DFT results

Calculations on a complex of a F dopant on an O site and a Ge dopant on a La site (F_O–Ge_La) in A-La2O3 (charge +1, spin 1/2, on the O site with 6 La at a mean 2.73 Å, about Cs symmetry, nucleus: O with 1 Ge at 1.93 Å and 3 La at 2.50 to 2.58 Å, 1.93 Å from the atom with the most spin) with DFT-HSE06 (remark: this charge is never the stable one) yield an isotropic ¹⁷O hyperfine constant A_iso of -103 MHz, an anisotropic part b of the ¹⁷O hyperfine interaction (A∥ = a_iso + 2b) of -20.2 MHz, a ¹⁷O quadrupole coupling constant of -4.59 MHz, a η_EFG of 0.07, a local spin population from Voronoi analysis of 0.139 electrons and a s-orbital spin population in the atom's PAW sphere of 0.012 electrons.
With DD-PBE0 on HSE06 geometries, we obtain for a complex of a F dopant on an O site and a Ge dopant on an Al site (F_O–Ge_Al) in sapphire (Al2O3) (charge -1, spin 1/2, about C1 symmetry, nucleus: O with 4 Al at 1.87 to 1.99 Å, 2.86 Å from the atom with the most spin) (remark: this charge is never the stable one) an isotropic ¹⁷O hyperfine constant A_iso of -40.9 MHz, an anisotropic part b of the ¹⁷O hyperfine interaction (A∥ = a_iso + 2b) of -4.16 MHz, a ¹⁷O quadrupole coupling constant of 2.27 MHz and a local spin population from Voronoi analysis of 0.042 electrons.
With r2SCAN on HSE06 geometries, we obtain for Au on Ge's site in rutile GeO2 (P42/mnm) (charge 0, spin 1/2, about C2h symmetry, nucleus: O with 2 Ge at 1.87 to 1.92 Å and 1 Au at 1.96 Å, 1.96 Å from the atom with the most spin, mean of 2 alike) (remark: in a test radical the isotropic part was over 25% off the all-electron value) an isotropic ¹⁷O hyperfine constant A_iso of -9.25 MHz and an anisotropic part b of the ¹⁷O hyperfine interaction (A∥ = a_iso + 2b) of -2.28 MHz.
Calculations on a K dopant on a Ga site (K_Ga) in monoclinic Ga2O3 (charge +2, spin 2, on the Ga site with 4 O at a mean 1.84 Å, about C1 symmetry, nucleus: O with 3 Ga at 2.00 to 2.04 Å and 1 K at 2.26 Å, 3.79 Å from the atom with the most spin) with PBEsol on HSE06 geometries (remark: a lower, rearranged state exists; the ground state is unsure) yield an isotropic ¹⁷O hyperfine constant A_iso of -5.30 MHz, an anisotropic part b of the ¹⁷O hyperfine interaction (A∥ = a_iso + 2b) of -20.5 MHz, a ¹⁷O quadrupole coupling constant of -6.43 MHz and a local spin population from Voronoi analysis of 0.533 electrons.
With DD-PBE0 on HSE06 geometries, we obtain for a complex of a Si dopant on a Hf site and a Ti dopant on a Hf site (Si_Hf–Ti_Hf) in m-HfO2 (charge -1, spin 1/2, about C1 symmetry, nucleus: O with 1 Si at 1.65 Å, 1 Ti at 2.02 Å and 1 Hf at 2.08 Å, 2.02 Å from the atom with the most spin) an isotropic ¹⁷O hyperfine constant A_iso of 2.64 MHz, an anisotropic part b of the ¹⁷O hyperfine interaction (A∥ = a_iso + 2b) of -1.16 MHz, a ¹⁷O quadrupole coupling constant of 2.00 MHz and a local spin population from Voronoi analysis of 0.007 electrons.
With DFT-HSE06, we obtain for F on O's site next to Y on Zr's site in HfZrO4 (Pc) (polar orthorhombic phase, Hf and Zr in alternate (001) planes, charge +1, spin 1/2, on the O site with 1 Hf and 2 Zr at a mean 2.11 Å, about C1 symmetry, nucleus: O with 2 Hf at 2.09 to 2.13 Å and 1 Zr at 2.19 Å, 2.7 Å from the atom with the most spin) (remark: a lower, rearranged state exists) an isotropic ¹⁷O hyperfine constant A_iso of -7.43 MHz, an anisotropic part b of the ¹⁷O hyperfine interaction (A∥ = a_iso + 2b) of -7.74 MHz, a ¹⁷O quadrupole coupling constant of 0.84 MHz, a η_EFG of 0.53, a local spin population from Voronoi analysis of 0.043 electrons and a s-orbital spin population in the atom's PAW sphere of 0.001 electrons.
With DFT-HSE06, we obtain for a complex of a Mg dopant on a Ti site and the H interstitial (Mg_Ti–H_i) in tetragonal SrTiO3 (charge 0, spin 1/2, about C1 symmetry, nucleus: O with 2 Ti at 1.95 to 1.98 Å and 3 Sr at 2.61 to 2.77 Å, 2.68 Å from the atom with the most spin) (remark: this charge is never the stable one; some of the distortion may be the host's own) an isotropic ¹⁷O hyperfine constant A_iso of -8.70 MHz, an anisotropic part b of the ¹⁷O hyperfine interaction (A∥ = a_iso + 2b) of -9.08 MHz, a ¹⁷O quadrupole coupling constant of -1.51 MHz, a η_EFG of 0.70, a local spin population from Voronoi analysis of 0.051 electrons and a s-orbital spin population in the atom's PAW sphere of 0.001 electrons.
With PBEsol on HSE06 geometries, we obtain for La on Hf's site next to Si on Hf's site in HfSiO4 (I41/amd) (charge -2, spin 1/2, about C1 symmetry, nucleus: O with 1 Si at 1.63 Å and 1 Hf at 2.09 Å, 2.2 Å from the atom with the most spin) an isotropic ¹⁷O hyperfine constant A_iso of -39.7 MHz, an anisotropic part b of the ¹⁷O hyperfine interaction (A∥ = a_iso + 2b) of -7.94 MHz and a local spin population from Voronoi analysis of 0.057 electrons.